Computed values

rev-vdW-DF2 gives N (Immm, No. 71) (external pressure of 3 GPa) (remark: doubtful) a m$_{h}$* (harmonic average over directions) of 3.506 m0.
PBEsol gives BeCd$_{4}$S$_{5}$ (I-4, No. 82) (+0.75% equibiaxial strain in (001)) a m$_{h}$* (harmonic average over directions) of 0.398 m0, an energy difference ΔE with respect to the unstrained lattice of 0.430 meV atom⁻¹ and an average in-plane normal stress (+ tensile, − compressive) of 0.484 GPa.
revTPSS gives SiC (P3m1, No. 156) (-1% equibiaxial strain in (11-20)) a m$_{h}$* (harmonic average over directions) of 0.572 m0. Measurements on unstrained SiC (6H, P63mc) find a hole mass of 1 m_e.
r²SCAN gives BaIn$_{4}$O$_{7}$ (Pmmn, No. 59) (remark: doubtful) a m$_{h}$* (harmonic average over directions) of 3.181 m0.
PBEsol gives CsRbNaYCl$_{6}$ (F-43m, No. 216) (remark: doubtful) a m$_{h}$* (harmonic average over directions) of 1.718 m0.
PBEsol predicts that Hf3Si5C8 (P3m1) has a m$_{h}$* (harmonic average over directions) of 0.802 m0.
r²SCAN predicts that ordered Sn$_{0.1}$Ge$_{0.1}$Si$_{0.8}$ (Imm2, No. 44) has a m$_{h}$* (harmonic average over directions) of 0.199 m0.
LMBJ predicts that SrSnO3 (Imma) (remark: doubtful) has a m$_{h}$* (harmonic average over directions) of 1.911 m0.